Computed values

Calculations on Al(CH₃)F* on W(110) with RPBE//rev-vdW-DF2 (remark: the same calculation in rev-vdW-DF2 missed its lab check; some starts fell apart, so it may be short-lived) yield a formation energy (against Al(s), CH4(g), HF(g) and H2(g)) of -1.62 eV. Calculations on cyclo[CH₂CHCHCHCHCH] adsorbed on the Si-terminated (112) surface of tetragonal MoSi₂ with RPBE//rev-vdW-DF2 (remark: the same calculation in rev-vdW-DF2 missed its lab check) yield a formation energy (against CH4(g) and H2(g)) of 7.03 eV. With rev-vdW-DF2, we obtain for BHN(C(CH₃)(NCH(CH₃)₂))(CH(CH₃)₂) bound to the (111) facet of Cu (remark: this method missed its lab check) a formation energy (against BH3(g), NH3(g), CH4(g) and H2(g)) of 4.68 eV. With RPBE//rev-vdW-DF2, we obtain for Ni(CH2CHCH2)Cp adsorbed on Al/Ni-terminated NiAl(110) (remark: the same calculation in rev-vdW-DF2 missed its lab check) a formation energy (against Ni(CH2CHCH2)Cp(g)) of 0.18 eV and a formation energy (against Ni(s), CH4(g) and H2(g)) of 10.81 eV. With RPBE//rev-vdW-DF2, we obtain for SiClF2 adsorbed on Co/Si-terminated CoSi(100) (remark: the same calculation in rev-vdW-DF2 missed its lab check) a formation energy (against HF(g), SiH4(g), HCl(g) and H2(g)) of -3.55 eV. Calculations on Ni(111) with adsorbed cyclo-C(CH₂CH₃)CH₂CH₂CHCH with rev-vdW-DF2 (remark: this method missed its lab check) yield a formation energy (against CH4(g) and H2(g)) of 5.06 eV. With RPBE//rev-vdW-DF2, we obtain for CH3NCH adsorbed on Rh(111) (remark: the same calculation in rev-vdW-DF2 missed its lab check) a formation energy (against CH4(g), NH3(g) and H2(g)) of 2.81 eV. With RPBE//rev-vdW-DF2, we obtain for CHCHCCHCH(ads) on TiSi₂(021) (C49 structure, Si termination, a < c < b) (remark: the same calculation in rev-vdW-DF2 missed its lab check) a formation energy (against CH4(g) and H2(g)) of 6.38 eV. With DFT (r2SCAN), we obtain for an interstitial N₂ molecule in a-GaZnO with Ga:Zn = 2:1 (at a site beside a void where it rests at charge 0 as an N2 molecule, with N bonded to no metal, and N bonded to no metal, Fermi level at the conduction band minimum, against N2 gas) (remark: a learned potential made the glass; not checked against measurements; without dispersion; one site in one model) a formation energy (charge 0) of 0.28 eV. With HSE06 (relaxed in HSE06), we obtain for amorphous In₂O₃ containing an Cl_i defect (mean over sites, Fermi level at the conduction band minimum, against ½Cl2) (remark: a learned potential made the glass; not checked against measurements) a formation energy (charge -1) of -0.22 eV. With optB88-vdW//rev-vdW-DF2, we obtain for IrO(acac) adsorbed on the Ir(111) surface (acac: acetylacetonate) (remark: the same calculation in rev-vdW-DF2 missed its lab check) a formation energy (against Ir(s), CH4(g), H2O(g) and H2(g)) of 5.68 eV. With HISS, we obtain for substitutional N on the O site in amorphous In-Zn-O (In:Zn = 1:5) (at an O site originally bonded to Zn at 1.98 Å, Zn at 2.01 Å, In at 2.16 Å, In at 2.23 Å, Fermi level at the conduction band minimum, against ½N2 and ½O2) (remark: a learned potential made the glass; not checked against measurements, and a related check on crystals missed; one site in one model) a formation energy (charge +1) of 5.87 eV and a formation energy (charge -1) of 3.79 eV.